DFT results

* tetragonal Pd2Pt5Zn (I4/mmm), Au-on-Pt substitution (Au_Pt) (next to 8 Pt and 4 Zn), on 1 of 25 sublattice sites: r2SCAN substitution energy 0.60 eV
* monoclinic yttrium pentaphosphide (P21/m), Hf-on-Y substitution (Hf_Y), on 1 of 6 sublattice sites: HSE06 substitution energy 1.62 eV
* rhombohedral bismuth selenide, Sb-on-Se substitution (Sb_Se) (3-fold site), on 1 of 21 sublattice sites: LDA (remark: doubtful: it includes the strain energy of another functional's geometry) substitution energy 1.16 eV
* rhombohedral Co2IrSc4 (R-3m), Zn-on-Co substitution (Zn_Co), on 1 of 8 sublattice sites: vdW-DF2 substitution energy 0.10 eV